First-principles data

According to transition-state theory on optB88-vdW//r2SCAN+rVV10 (no better than guessing on published processes), the initial uptake of (cyclopentadienyl)tris(dimethylamido)hafnium after the inhibitor butanal (100 Pa; a layer with a one-molecule gap in each cell wherever it stays) on clean W(110) compared with amorphous SiO2 with an OH density of 4.1 nm⁻² (precursor at 10 Pa) (remark: r2SCAN+rVV10 missed its lab check on sticking probabilities; first steps on ideal surfaces, not a film's selectivity; one patch of a glass that a learned potential made; the slab has a lower form; this approach missed its lab check on selectivity; uptake on W(110) may be too low) has a log10 of the uptake rate ratio of W(110) to SiO2 at 150 °C of -4.5, a log10 of the uptake rate ratio of W(110) to SiO2 at 250 °C of -5.7 and a log10 of the uptake rate ratio of W(110) to SiO2 at 350 °C of -6.5.